formula	system	functional	remark	result
amorphous InGaZnO4 (cooled at 270 K/ps)	O atom (neighbours Ga at 1.92 Å (which has 4 O), Zn at 2.16 Å (4 O), In at 2.16 Å (6 O), In at 2.23 Å (5 O); 1.53 Å from the defect) at an O vacancy (charge +2; the missing O was bonded to 1 In and 2 Ga; nearest metals Ga at 2.0 Å, In at 2.1 Å, In at 2.8 Å, Ga at 3.0 Å and Ga at 3.1 Å), 1 eV broadening, energy scale calibrated to ZnO's measured peak	LAK with a full core hole on r2SCAN geometries	not checked against measurements; a learned potential made the glass	σ_peak (O K-edge absorption, 1st of 2 peaks) 1.20 Mb; σ_abs at O K-edge peak 2 of 2 0.87 Mb
amorphous multicomponent oxide with In, Ga and Zn cations in a mole ratio of 1:4:1	O atom (neighbours Ga at 1.82 Å (which has 4 O), Ga at 1.87 Å (4 O), Ga at 1.99 Å (5 O)), defect-free, melt-quenched sample 1, broadened by 1 eV, energy scale aligned to the experimental peak of ZnO	LAK with a full core hole on r2SCAN geometries	not checked against measurements; a learned potential made the glass	σ_peak (O K-edge absorption, 1st of 2 peaks) 0.99 Mb; σ_abs at O K-edge peak 2 of 2 1.05 Mb
amorphous In-Ga-Zn oxide (In:Ga:Zn = 2:3:1)	O atom (neighbours Ga at 1.91 Å (which has 4 O), Zn at 2.08 Å (4 O), In at 2.25 Å (5 O), In at 2.31 Å (5 O); 2.26 Å from the defect) at an O vacancy (charge +2; the missing O was bonded to 1 In and 2 Ga; nearest metals In at 2.2 Å, Ga at 2.2 Å, Ga at 2.3 Å, In at 3.4 Å and Zn at 3.4 Å), 1 eV broadening, energy scale calibrated to ZnO's measured peak	r2SCAN with half a core hole	not checked against measurements; a learned potential made the glass	σ_peak (O K-edge absorption, 1st of 3 peaks) 1.05 Mb; σ_abs at O K-edge peak 2 of 3 1.01 Mb; O K-edge absorption cross section at the 3rd of 3 peaks 0.46 Mb
amorphous multicomponent oxide with In, Ga and Zn cations in a mole ratio of 2:1:3	O atom (neighbours Ga at 1.85 Å (which has 4 O), Zn at 1.99 Å (4 O), Zn at 2.05 Å (4 O), Zn at 2.06 Å (4 O)), defect-free, melt-quenched sample 3, broadened by 1 eV, energy scale aligned to the experimental peak of ZnO	r2SCAN with a full core hole	not checked against measurements; a learned potential made the glass	σ_peak (O K-edge absorption, 1st of 2 peaks) 1.44 Mb; σ_abs at O K-edge peak 2 of 2 1.13 Mb
a-In-Zn-O (cation ratio In:Zn = 5:1)	O atom (of a hydroxyl; neighbours Zn at 2.04 Å (which has 4 O), In at 2.25 Å (6 O), In at 2.37 Å (6 O); H at 0.969 Å; 0.97 Å from the defect) at interstitial H (charge +1; as a hydroxyl; nearest metals Zn at 2.3 Å, Zn at 2.3 Å, In at 2.5 Å, In at 2.6 Å and In at 2.7 Å), 1 eV line broadening, absolute energy scale set by the measured peak of ZnO	r2SCAN with half a core hole	not checked against measurements; a learned potential made the glass	σ_peak (O K-edge absorption, 1st of 3 peaks) 1.25 Mb; σ_abs at O K-edge peak 2 of 3 1.33 Mb; O K-edge absorption cross section at the 3rd of 3 peaks 0.46 Mb
amorphous multicomponent oxide with In, Ga and Zn cations in a mole ratio of 4:2:3	O atom (neighbours Ga at 1.88 Å (which has 5 O), In at 2.08 Å (6 O), In at 2.22 Å (6 O)), defect-free, melt-quenched sample 5, broadened by 1 eV, energy scale aligned to the experimental peak of ZnO	r2SCAN with a full core hole	not checked against measurements; a learned potential made the glass	σ_peak (O K-edge absorption, 1st of 3 peaks) 0.81 Mb; σ_abs at O K-edge peak 2 of 3 1.10 Mb; O K-edge absorption cross section at the 3rd of 3 peaks 0.42 Mb
a-In-Ga-O (cation ratio In:Ga = 1:2)	O atom (neighbours In at 2.12 Å (which has 5 O), In at 2.12 Å (6 O), Ga at 2.13 Å (5 O), In at 2.20 Å (6 O)), defect-free, melt-quenched sample 5, broadened by 1 eV, energy scale aligned to the experimental peak of ZnO	r2SCAN with a full core hole	not checked against measurements; a learned potential made the glass	σ_peak (O K-edge absorption, 1st of 4 peaks) 0.89 Mb; σ_abs at O K-edge peak 2 of 4 0.71 Mb; O K-edge absorption cross section at the 3rd of 4 peaks 0.72 Mb; σ_peak (O K-edge, peak 4 of 4) 0.86 Mb
a-In-Ga-O (cation ratio In:Ga = 2:1)	O atom (of a hydroxyl; neighbours Ga at 1.86 Å (which has 5 O), In at 2.16 Å (5 O); H at 1.026 Å; 1.03 Å from the defect) at interstitial H (charge +1; as a hydroxyl; nearest metals In at 2.3 Å, Ga at 2.4 Å, Ga at 2.7 Å, In at 3.0 Å and In at 3.2 Å), 1 eV line broadening, absolute energy scale set by the measured peak of ZnO	r2SCAN with half a core hole	not checked against measurements; a learned potential made the glass	σ_peak (O K-edge absorption, 1st of 3 peaks) 0.57 Mb; σ_abs at O K-edge peak 2 of 3 0.81 Mb; O K-edge absorption cross section at the 3rd of 3 peaks 1.25 Mb
amorphous In-Ga-Zn oxide (In:Ga:Zn = 1:1:2)	O atom (neighbours Zn at 1.97 Å (which has 4 O), Zn at 2.07 Å (5 O), In at 2.13 Å (6 O), In at 2.29 Å (6 O)), defect-free, quenched sample 8, 1 eV broadening, energy scale calibrated to ZnO's measured peak	r2SCAN with half a core hole	not checked against measurements; a learned potential made the glass	σ_peak (O K-edge absorption, 1st of 3 peaks) 1.15 Mb; σ_abs at O K-edge peak 2 of 3 0.95 Mb; O K-edge absorption cross section at the 3rd of 3 peaks 0.44 Mb
a-Ga-Zn-O (cation ratio Ga:Zn = 1:2)	O atom (neighbours Zn at 1.93 Å (which has 4 O), Zn at 2.02 Å (4 O), Zn at 2.04 Å (4 O), Ga at 2.11 Å (5 O)), defect-free melt-quenched model 7, after rearrangement to a lower-energy configuration, 1 eV broadening, energies calibrated against the measured peak of ZnO	r2SCAN with a full core hole	not checked against measurements; a learned potential made the glass	σ_peak (O K-edge absorption, 1st of 4 peaks) 0.86 Mb; σ_abs at O K-edge peak 2 of 4 0.81 Mb; O K-edge absorption cross section at the 3rd of 4 peaks 0.74 Mb; σ_peak (O K-edge, peak 4 of 4) 0.58 Mb
amorphous multicomponent oxide with In, Ga and Zn cations in a mole ratio of 3:2:1	O atom (neighbours Ga at 1.89 Å (which has 4 O), In at 2.06 Å (5 O), In at 2.16 Å (6 O)), defect-free, melt-quenched sample 8, broadened by 1 eV, energy scale aligned to the experimental peak of ZnO	r2SCAN with half a core hole	not checked against measurements; a learned potential made the glass	σ_peak (O K-edge absorption, 1st of 2 peaks) 0.97 Mb; σ_abs at O K-edge peak 2 of 2 1.00 Mb
amorphous multicomponent oxide with In, Ga and Zn cations in a mole ratio of 10:1:1	O atom (of a hydroxyl; neighbours In at 2.14 Å (which has 5 O), In at 2.17 Å (6 O); H at 0.966 Å; 0.97 Å from the defect) at interstitial H (charge +1; as a hydroxyl; nearest metals In at 2.8 Å, Zn at 2.8 Å, In at 2.9 Å, Ga at 3.4 Å and In at 3.7 Å), 1 eV line broadening, absolute energy scale set by the measured peak of ZnO	r2SCAN with a full core hole	not checked against measurements; a learned potential made the glass; includes a lasting rearrangement of the glass	σ_peak (O K-edge absorption, 1st of 4 peaks) 1.07 Mb; σ_abs at O K-edge peak 2 of 4 1.12 Mb; O K-edge absorption cross section at the 3rd of 4 peaks 0.75 Mb; σ_peak (O K-edge, peak 4 of 4) 0.37 Mb
amorphous multicomponent oxide with In, Ga and Zn cations in a mole ratio of 1:3:6	O atom (neighbours Ga at 1.81 Å (which has 4 O), Zn at 1.96 Å (5 O), In at 2.11 Å (6 O)), defect-free, melt-quenched sample 6, broadened by 1 eV, energy scale aligned to the experimental peak of ZnO	r2SCAN with a full core hole	not checked against measurements; a learned potential made the glass	σ_peak (O K-edge absorption, 1st of 2 peaks) 0.99 Mb; σ_abs at O K-edge peak 2 of 2 0.66 Mb
amorphous In-Zn oxide (In:Zn = 2:1)	O atom (neighbours Zn at 1.96 Å (which has 4 O), In at 2.16 Å (5 O), In at 2.31 Å (5 O), In at 2.38 Å (6 O); 2.37 Å from the defect) at an O vacancy (charge +2; the missing O was bonded to 4 In; nearest metals In at 2.0 Å, In at 2.1 Å, In at 2.3 Å, In at 2.6 Å and In at 3.4 Å), 1 eV broadening, energy scale calibrated to ZnO's measured peak	LAK with a full core hole on r2SCAN geometries	not checked against measurements; a learned potential made the glass	σ_peak (O K-edge absorption, 1st of 3 peaks) 0.92 Mb; σ_abs at O K-edge peak 2 of 3 0.57 Mb; O K-edge absorption cross section at the 3rd of 3 peaks 0.38 Mb
a-Ga-Zn-O (cation ratio Ga:Zn = 1:1)	O atom (neighbours Ga at 1.83 Å (which has 4 O), Ga at 1.87 Å (4 O), Zn at 2.07 Å (4 O)), defect-free, melt-quenched sample 6, broadened by 1 eV, energy scale aligned to the experimental peak of ZnO	r2SCAN with half a core hole	not checked against measurements; a learned potential made the glass	O K-edge XANES peak cross-section (only peak) 1.45 Mb
amorphous In-Zn oxide (In:Zn = 1:1)	O atom (neighbours Zn at 1.87 Å (which has 3 O), Zn at 1.94 Å (4 O), Zn at 2.03 Å (4 O), Zn at 2.14 Å (4 O); 2.28 Å from the defect) at an O vacancy (charge +2; the missing O was bonded to 1 In and 2 Zn; nearest metals Zn at 2.1 Å, Zn at 2.1 Å, In at 2.5 Å, In at 3.4 Å and Zn at 3.5 Å), 1 eV broadening, energy scale calibrated to ZnO's measured peak	r2SCAN with a full core hole	not checked against measurements; a learned potential made the glass	σ_peak (O K-edge absorption, 1st of 4 peaks) 0.81 Mb; σ_abs at O K-edge peak 2 of 4 1.12 Mb; O K-edge absorption cross section at the 3rd of 4 peaks 0.50 Mb; σ_peak (O K-edge, peak 4 of 4) 0.49 Mb